* reaction Ru(CH2CHCHCH2)(PhEt)* → Ru(CH2CHCHCH)(PhEt)* + H* on Ru(0001) precovered with 3.8 NH per nm², 1.59 nm² cell, PhEt: ethylbenzene: harmonic transition-state theory on RPBE//rev-vdW-DF2 (remark: may be too fast, as any rise to the separated fragments isn't counted; the reactant is unbound in this method, so this means little) lg(k_fwd/s⁻¹) at 200 °C 7.6, lg(k_fwd/s⁻¹) at 300 °C 8.5, lg(k_fwd/s⁻¹) at 400 °C 9.1
* amorphous mixed oxide of indium, gallium and zinc in the atomic proportions 1:3:6, Zn atom (bonded to 4 O; 2.98 Å from the defect) at an O vacancy holding one H (charge +1; as H on metal; the missing O was bonded to 1 In and 2 Zn; nearest metals Zn at 1.9 Å, In at 2.1 Å, Zn at 2.4 Å, Zn at 3.0 Å and Zn at 3.0 Å): HSE06 on r2SCAN geometries (remark: such values missed their lab check; a learned potential made the glass) ⁶⁷Zn quadrupole coupling C_Q (eQV_zz/h) -17.4 MHz
* third transition state in the aqueous oxidation of the Ge-Si bond of GeH(SiH3)2-SiH3 (a cluster model of SiGe) by HO2⁻, 3 further explicit waters, etchant at 1 mol/L, multistep oxidation; at this point: Ge-O forms and O-O breaks: B3LYP-D4/C-PCM Ge–Si distance to the leaving group 5.195 Å, abs(ν_imag) 414 cm^-1, d(Ge–O) of the forming bond 2.910 Å, ∠(incoming group···central atom–leaving group) 17 °
* Al (Fm3̄m), N-S pair, with N interstitial and S substituting off-center for Al,, supercell of 108 sites, d(N–S) = 4.54 Å, no host neighbors in common, CN(N–Al) = 4, CN(S–Al) = 3: RPBE on rescaled r2SCAN geometries (remark: not checked against measurements; takes r2SCAN's k-mesh correction, which is too large for this functional; may include binding to the vacancy beside S; may not be converged with the k-mesh) binding energy Eb (positive values indicate an attractive interaction) 0.094 eV
* CdTe (F4̄3m), slip by 1/2[11̄0] on the (111) plane, shuffle set, 2% biaxial tensile strain in the slip plane: PBEsol on r2SCAN geometries (remark: not checked against measurements) unstable stacking fault energy γ_usf with relaxation only normal to the slip plane 492 mJ/m²
* clean C54-TiSi₂(001), Ga atom (bonded to 3 C, and to Si and Ti of the surface) of intact adsorbed GaMe3, θ = 0.64 nm⁻²: r2SCAN ΔSCF on r2SCAN+rVV10 geometries (remark: its lab check passed, but had no case like this; the thin slab distorts; the surface is metastable, as it has a lower form; its calibration, in a metal, may not carry over; at best metastable, as a reacted form is lower) Ga 2p3/2 binding energy (referenced to the Fermi level, calibrated to one measured line) 1116.30 eV
* tetragonal SnO, H at the O position, chemical potentials referenced to the elemental phases: r2SCAN+rVV10 with HSE06 band edges (remark: an unsure finite-size correction; not checked against measurements) defect formation energy with EF halfway between the VBM and CBM 3.96 eV, stable charge state q at midgap EF 1 e
* an O vacancy with added N near the interface of amorphous SiO2 on amorphous InGaZnO4, 1.3 Å into the amorphous InGaZnO4 from interface 1: TASK (remark: one site in one model; the glass itself may hold the carrier; the passivant doesn't stay bonded at the defect; includes a wider rearrangement of the stack; the same calculation in HSE06 missed its lab check) Fermi level above the amorphous InGaZnO₄ VBM at which charge states +3 and 0 have equal formation energy 0.75 eV
* amorphous InGaZnO₄, O atom (bonded to 3 In and 1 Ga; 3.05 Å from the defect) at an O vacancy holding one H (charge -1; as H on metal; the missing O was bonded to 1 In and 3 Zn; nearest metals In at 1.4 Å, Zn at 2.2 Å, Zn at 2.4 Å, Zn at 3.0 Å and In at 3.2 Å): DFT (r2SCAN) (remark: not checked against measurements; a learned potential made the glass; metals trap two of the electrons, and in HSE06 such forms are almost never as stable as charge +1; includes a lasting rearrangement of the glass; without the cell's charged background, about 0.2 eV higher per unit of positive charge; with the core hole its sign may differ) initial-state oxygen 1s core-electron binding energy minus its mean value in the film without defects -0.22 eV, initial-state oxygen 1s core-electron binding energy minus that of the same atom without the defect -0.01 eV
* a regular Si-Si bond near the interface of nitrided SiO2 on Si(001), 1.2 Å into the Si from interface 1, total charge 0, reaction: Si-Si + H2S → Si-SH + H-Si: RPBE (remark: one path at one site in one model; not checked against measurements) Ea (forward) 2.25 eV, reverse activation energy 0.96 eV, ΔE = E_final − E_initial 1.29 eV
* gas-phase electron-impact dissociative ionization TiCl₂(NH₂)₂ + e⁻ → NH₂⁺ + TiCl₂(NH₂) + 2e⁻: PBE0-D3(BJ)//ωB97X-D3(BJ) (remark: not checked against measurements) thermochemical reaction threshold ΔE(0 K) 14.42 eV
* SiH₂CH₃(ads) → CH₃(ads) + SiH₂(ads) on NiSi₂(111) with Si termination: rev-vdW-DF2 (remark: not checked against measurements) reaction energy relative to isolated adsorbed species, without coadsorbate interactions -0.07 eV